Simulation summary

## Rh3Bi2S2 (C2/m)
r2SCAN results
DOS at the Fermi level: 0.30 per eV per atom

## Ti-Cu-Ga compound Ti₂CuGa (P4/mmm)
r2SCAN results
DOS at the Fermi level: 0.62 per eV per atom

## Sr2MgAg3 (Cm)
r2SCAN results
DOS at the Fermi level: 0.49 per eV per atom

## CaRhSi4 (C2/m)
r2SCAN results
DOS at the Fermi level: 0.30 per eV per atom

## CsNi₂F₆ (cesium nickel fluoride) (Fd3̄m)
r2SCAN+U results
DOS at the Fermi level: 0.16 per eV per atom

## Ba-Sr-Ga-Sn compound BaSr₂Ga₂Sn₂ (Immm)
r2SCAN results
DOS at the Fermi level: 0.28 per eV per atom

## Nd₅Zr₃Ni₁₆As₁₂ (neodymium zirconium nickel arsenide) (P6̄2m)
r2SCAN results
DOS at the Fermi level: 0.50 per eV per atom

## La-Co-In-Sn compound La₂CoInSn (P4/mmm)
r2SCAN results
DOS at the Fermi level: 0.58 per eV per atom